Simulation summary

| crystal | system | theory | remark | ΔG° at 25 °C [kJ mol⁻¹] |
|---|---|---|---|---|
| aqueous conversion of [Co(C2H8N2)(OH)(H2O)3]²⁺ (octahedral, singlet, ligand bound by 2 amine N) to [Co(C2H8N2)(OH)(H2O)3]²⁺ (octahedral, quintet, ligand bound by 2 amine N) | ligand, in any protonation state: ethylenediamine | LC-ωPBE-D3(BJ)/SMD//B3LYP-D4 with no outer waters | not checked against measurements | 60.3 |
| the aqueous conversion of [La(C6H5O7)(OH)(H2O)5]⁻ (square antiprismatic, singlet, ligand bound by 2 carboxyl O, protonated at alcohol O) to [La(C6H5O7)(OH)(H2O)3]⁻ (pentagonal bipyramidal, singlet, ligand bound by 1 alcohol OH and 2 carboxyl O, protonated at coordinated alcohol O) | balanced by liquid water; ligand, in any protonation state: citrate | PBE0-D3(BJ)/SMD//B3LYP-D4 with no outer waters | not checked against measurements | -23.6 |
| the aqueous conversion of [Ta(C2O4)2(OH)2(H2O)]⁻ (pentagonal bipyramidal, singlet, ligand bound by 4 carboxyl O) to [Ta(C2HO4)(C2O4)(OH)3]⁻ (octahedral, singlet, ligand bound by 3 carboxyl O, protonated at carboxyl O) | balanced by liquid water; ligand, in any protonation state: oxalate | ωB97M-V/SMD//B3LYP-D4 with no outer waters | not checked against measurements | 16.6 |
| the aqueous conversion of [BaCl(H2O)7]⁺ (distorted dodecahedral, singlet) to [BaCl(H2O)6]⁺ (pentagonal bipyramidal, singlet) | balanced by liquid water | ωB97M-V/SMD//B3LYP-D4 with no outer waters | not checked against measurements | 5.7 |
| aqueous conversion of [RuO2(C2O4)(H2O)] (trigonal bipyramidal, triplet, ligand bound by 2 carboxyl O) to [RuO(C2O4)(OH)2] (square pyramidal, singlet, ligand bound by 2 carboxyl O) | balanced by liquid water; ligand, in any protonation state: oxalate | ωB97M-V/SMD//B3LYP-D4 with no outer waters | not checked against measurements | -8.9 |
| the aqueous conversion of [Ce(C2H3O2)2(OH)(H2O)3] (distorted dodecahedral, doublet, ligand bound by 4 carboxyl O) to [Ce(C2H3O2)2(OH)(H2O)2] (pentagonal bipyramidal, doublet, ligand bound by 4 carboxyl O) | balanced by liquid water; ligand, in any protonation state: acetate | PBE0-D3(BJ)/SMD//B3LYP-D4 with no outer waters | not checked against measurements | 0.3 |
| aqueous conversion of [Sn(C2H8N2)(OH)]⁺ (distorted trigonal pyramidal, singlet, ligand bound by 2 amine N) to [Sn(C2H8N2)(OH)(H2O)]⁺ (seesaw, singlet, ligand bound by 2 amine N) | balanced by liquid water; ligand, in any protonation state: ethylenediamine | r2SCAN-D4/SMD//B3LYP-D4 with no outer waters | not checked against measurements | 5.0 |
| aqueous conversion of [VO(C6H5O7)(OH)(H2O)]⁻ (distorted octahedral, singlet, ligand bound by 1 alcohol O and 2 carboxyl O, protonated at carboxyl O) to [VO(C6H6O7)(OH)2]⁻ (trigonal bipyramidal, singlet, ligand bound by 1 alcohol O and 1 carboxyl O, protonated at carboxyl O ×2) | balanced by liquid water; ligand, in any protonation state: citrate | r2SCAN-D4/SMD//B3LYP-D4 with no outer waters | not checked against measurements | 8.1 |
| aqueous conversion of [Pb(C3H4N2)2(H2O)2]²⁺ (distorted seesaw, singlet, ligand bound by 2 ring N, protonated at ring N ×2) to [Pb(C3H4N2)2(H2O)3]²⁺ (square pyramidal, singlet, ligand bound by 2 ring N, protonated at ring N ×2) | balanced by liquid water; ligand, in any protonation state: imidazole | r2SCAN-D4/SMD//B3LYP-D4 with no outer waters | not checked against measurements | 3.3 |
| aqueous conversion of [Zn(C10H13N2O8)]⁻ (distorted octahedral, singlet, ligand bound by 2 amine N and 4 carboxyl O, protonated at carboxyl O) to [Zn(C10H13N2O8)(H2O)]⁻ (octahedral, singlet, ligand bound by 2 amine N and 3 carboxyl O, protonated at carboxyl O) | balanced by liquid water; ligand, in any protonation state: ethylenediaminetetraacetate | r2SCAN-D4/SMD//B3LYP-D4 with no outer waters | not checked against measurements | 11.6 |
| aqueous conversion of [Fe(C3H2O4)(OH)(H2O)2]⁻ (trigonal bipyramidal, quintet, ligand bound by 2 carboxyl O) to [Fe(C3H2O4)(OH)(H2O)]⁻ (tetrahedral, quintet, ligand bound by 2 carboxyl O) | balanced by liquid water; ligand, in any protonation state: malonate | PBE0-D3(BJ)/SMD//B3LYP-D4 with no outer waters | not checked against measurements | 4.1 |
| aqueous conversion of [TaO(C6H4NO2)(OH)3]⁻ (distorted octahedral, singlet, ligand bound by 1 carboxyl O and 1 ring N) to [Ta(C6H4NO2)(OH)5]⁻ (pentagonal bipyramidal, singlet, ligand bound by 1 carboxyl O and 1 ring N) | balanced by liquid water; ligand, in any protonation state: picolinate | LC-ωPBE-D3(BJ)/SMD//B3LYP-D4 with no outer waters | not checked against measurements | 30.0 |
| aqueous conversion of [Ce(C2H4O7P2)(H2O)4]⁻ (roughly pentagonal bipyramidal, doublet, ligand bound by 3 phosphoryl O, protonated at alcohol O) to [Ce(C2H5O7P2)(OH)(H2O)4]⁻ (capped octahedral, doublet, ligand bound by 2 phosphoryl O, protonated at alcohol O and phosphoryl O) | balanced by liquid water; ligand, in any protonation state: 1-hydroxyethane-1,1-diphosphonate | r2SCAN-D4/SMD//B3LYP-D4 with no outer waters | not checked against measurements; Ce's f orbital was held fixed, which can move it by several kJ/mol | 20.0 |
| aqueous conversion of [Ce(C4H4O5)(H2O)6]⁺ (tricapped trigonal prismatic, doublet, ligand bound by 1 alcohol OH and 2 carboxyl O, protonated at coordinated alcohol O) to [Ce(C4H4O5)(H2O)6]⁺ (square antiprismatic, doublet, ligand bound by 2 carboxyl O, protonated at alcohol O) | ligand, in any protonation state: L-malate | r2SCAN-D4/SMD//B3LYP-D4 with no outer waters | not checked against measurements; Ce's f orbital was held fixed, which can move it by several kJ/mol | 5.9 |
| aqueous conversion of [Co(C2H2N3)(C2H3N3)(H2O)4]⁺ (octahedral, quartet, ligand bound by 2 ring N, protonated at ring N) to [Co(C2H2N3)(C2H3N3)(H2O)3]⁺ (trigonal bipyramidal, quartet, ligand bound by 2 ring N, protonated at ring N) | balanced by liquid water; ligand, in any protonation state: 1,2,4-triazole | LC-ωPBE-D3(BJ)/SMD//B3LYP-D4 with no outer waters | not checked against measurements | 6.3 |
| the aqueous conversion of [Ca(C2H3O2)(OH)(H2O)4] (distorted capped octahedral, singlet, ligand bound by 2 carboxyl O) to [Ca(C2H3O2)(OH)(H2O)3] (octahedral, singlet, ligand bound by 2 carboxyl O) | balanced by liquid water; ligand, in any protonation state: acetate | r2SCAN-D4/SMD//B3LYP-D4 with no outer waters | not checked against measurements | 2.3 |
| aqueous conversion of [Zr(H3SiO4)2(H2O)6]²⁺ (dodecahedral, singlet, ligand bound by 2 O, protonated at O ×6) to [Zr(H3SiO4)2(H2O)5]²⁺ (capped octahedral, singlet, ligand bound by 2 O, protonated at O ×6) | balanced by liquid water; ligand, in any protonation state: silicate | PBE0-D3(BJ)/SMD//B3LYP-D4 with no outer waters | not checked against measurements | -19.9 |
| aqueous conversion of [Mn(C2H7NO)(OH)(H2O)3]⁺ (octahedral, sextet, ligand bound by 1 alcohol OH and 1 amine N, protonated at coordinated alcohol O) to [Mn(C2H7NO)(OH)(H2O)4]⁺ (octahedral, sextet, ligand bound by 1 amine N, protonated at alcohol O) | balanced by liquid water; ligand, in any protonation state: ethanolamine | PBE0-D3(BJ)/SMD//B3LYP-D4 with no outer waters | not checked against measurements | -1.2 |
| aqueous conversion of [Sc(H3SiO4)(OH)(H2O)4]⁺ (octahedral, singlet, ligand bound by 1 O, protonated at O ×3) to [Sc(H3SiO4)(OH)(H2O)5]⁺ (capped trigonal prismatic, singlet, ligand bound by 1 O, protonated at O ×3) | balanced by liquid water; ligand, in any protonation state: silicate | ωB97M-V/SMD//B3LYP-D4 with 12 explicit outer waters and a learned potential's vibrations | not checked against measurements; unsure by about 10 kJ/mol | 35.0 |
| aqueous conversion of [TiO(C2H6O2)(H2O)3]²⁺ (octahedral, singlet, ligand bound by 2 alcohol OH, protonated at coordinated alcohol O ×2) to [Ti(C2H5O2)(OH)(H2O)4]²⁺ (octahedral, singlet, ligand bound by 1 alcohol O, protonated at alcohol O) | balanced by liquid water; ligand, in any protonation state: ethylene glycol | ωB97M-V/SMD//B3LYP-D4 with 12 explicit outer waters and a learned potential's vibrations | not checked against measurements; unsure by about 10 kJ/mol | 10.0 |
| aqueous conversion of [In(C10H13N2O8)(H2O)] (capped trigonal prismatic, singlet, ligand bound by 2 amine N and 4 carboxyl O, protonated at carboxyl O) to [In(C10H13N2O8)(H2O)2] (capped octahedral, singlet, ligand bound by 2 amine N and 3 carboxyl O, protonated at carboxyl O) | balanced by liquid water; ligand, in any protonation state: ethylenediaminetetraacetate | ωB97M-V/SMD//B3LYP-D4 with 12 explicit outer waters and a learned potential's vibrations | not checked against measurements; unsure by about 10 kJ/mol | 0.0 |
| aqueous conversion of [Hf(C6H4O2)(H2O)6]²⁺ (dodecahedral, singlet, ligand bound by 2 phenolic O) to [Hf(C6H5O2)(OH)(H2O)5]²⁺ (dodecahedral, singlet, ligand bound by 1 phenolic O and 1 phenolic OH, protonated at coordinated phenolic O) | balanced by liquid water; ligand, in any protonation state: catecholate | PBE0-D3(BJ)/SMD//B3LYP-D4 with no outer waters | not checked against measurements | 11.8 |
| aqueous conversion of [WO3(C2H4NO2)(C2H5NO2)]⁻ (octahedral, singlet, ligand bound by 1 amine N and 2 carboxyl O, protonated at amine N) to [WO2(C2H4NO2)(C2H5NO2)(OH)2]⁻ (octahedral, singlet, ligand bound by 1 amine N and 1 carboxyl O, protonated at amine N) | balanced by liquid water; ligand, in any protonation state: glycinate | ωB97M-V/SMD//B3LYP-D4 with 12 explicit outer waters and a learned potential's vibrations | not checked against measurements; unsure by about 10 kJ/mol | 13.0 |
| aqueous conversion of [Ir(C3H2O4)(H2O)4]⁺ (octahedral, singlet, ligand bound by 2 carboxyl O) to [Ir(C3H3O4)(OH)(H2O)4]⁺ (octahedral, singlet, ligand bound by 1 carboxyl O, protonated at carboxyl O) | balanced by liquid water; ligand, in any protonation state: malonate | ωB97M-V/SMD//B3LYP-D4 with no outer waters | not checked against measurements | 32.2 |
| the aqueous conversion of [Hf(C2O4)3(H2O)2]²⁻ (square antiprismatic, singlet, ligand bound by 6 carboxyl O) to [Hf(C2O4)3(H2O)]²⁻ (capped octahedral, singlet, ligand bound by 6 carboxyl O) | balanced by liquid water; ligand, in any protonation state: oxalate | r2SCAN-D4/SMD//B3LYP-D4 with no outer waters | not checked against measurements | 10.6 |
| the aqueous conversion of [Hg(C3H4N2)2(H2O)2]²⁺ (distorted seesaw, singlet, ligand bound by 2 ring N, protonated at ring N ×2) to [Hg(C3H4N2)2(H2O)]²⁺ (T-shaped, singlet, ligand bound by 2 ring N, protonated at ring N ×2) | balanced by liquid water; ligand, in any protonation state: pyrazole | PBE0-D3(BJ)/SMD//B3LYP-D4 with no outer waters | not checked against measurements | 1.7 |
| aqueous conversion of [Ti(C2O4)2(H2O)3] (pentagonal bipyramidal, singlet, ligand bound by 4 carboxyl O) to [Ti(C2O4)2(H2O)2] (octahedral, singlet, ligand bound by 4 carboxyl O) | balanced by liquid water; ligand, in any protonation state: oxalate | r2SCAN-D4/SMD//B3LYP-D4 with no outer waters | not checked against measurements | -7.4 |
| the aqueous conversion of [Ce(C2H3O2)2(H2O)6]²⁺ (bicapped square antiprismatic, singlet, ligand bound by 4 carboxyl O) to [Ce(C2H3O2)2(H2O)5]²⁺ (capped square antiprismatic, singlet, ligand bound by 4 carboxyl O) | balanced by liquid water; ligand, in any protonation state: acetate | ωB97M-V/SMD//B3LYP-D4 with 12 explicit outer waters and a learned potential's vibrations | not checked against measurements; unsure by about 10 kJ/mol | 1.0 |
| the aqueous conversion of [Co(C10H8N2)(H2O)4]²⁺ (octahedral, quartet, ligand bound by 2 ring N) to [Co(C10H8N2)(H2O)3]²⁺ (trigonal bipyramidal, quartet, ligand bound by 2 ring N) | balanced by liquid water; ligand, in any protonation state: 2,2′-bipyridine | LC-ωPBE-D3(BJ)/SMD//B3LYP-D4 with no outer waters | not checked against measurements | 6.2 |
| aqueous conversion of [Hf(C6H5O3)(OH)3(H2O)] (distorted octahedral, singlet, ligand bound by 1 carbonyl O and 1 phenolic O) to [Hf(C6H5O3)(OH)3(H2O)2] (pentagonal bipyramidal, singlet, ligand bound by 1 carbonyl O and 1 phenolic O) | balanced by liquid water; ligand, in any protonation state: maltolate | PBE0-D3(BJ)/SMD//B3LYP-D4 with no outer waters | not checked against measurements | 31.0 |
| the aqueous conversion of [RuO2(H2PO4)(OH)(H2O)] (trigonal bipyramidal, singlet, ligand bound by 1 phosphoryl O, protonated at phosphoryl O ×2) to [RuO2(H2PO4)(OH)(H2O)] (trigonal bipyramidal, triplet, ligand bound by 1 phosphoryl O, protonated at phosphoryl O ×2) | ligand, in any protonation state: phosphate | r2SCAN-D4/SMD//B3LYP-D4 with no outer waters | not checked against measurements; a closed shell was kept, though an open one is lower | -4.9 |
| aqueous conversion of [Ni(C10H13N2O8)]⁻ (distorted octahedral, triplet, ligand bound by 2 amine N and 4 carboxyl O, protonated at carboxyl O) to [Ni(C10H13N2O8)(H2O)]⁻ (octahedral, triplet, ligand bound by 2 amine N and 3 carboxyl O, protonated at carboxyl O) | balanced by liquid water; ligand, in any protonation state: ethylenediaminetetraacetate | PBE0-D3(BJ)/SMD//B3LYP-D4 with no outer waters | not checked against measurements | 3.6 |